Simulation summary

HSE06@PBE gives the (100) surface of BSbO4 in I-4 (7.2 Å film) a theoretical band gap E_g of 4.68 eV.
PET-MAD-S 1.6 (machine-learned potential) gives Cd2NF in R-3m an arithmetic mean of the Voigt and Reuss shear moduli of 26.66 GPa, a VRH-averaged elastic modulus E of 73.30 GPa, a second-order elastic constant C11 of 166.2 GPa, a second-order elastic constant C12 of 80.16 GPa, a second-order elastic constant C13 of 68.84 GPa and a second-order elastic constant C33 of 123.6 GPa.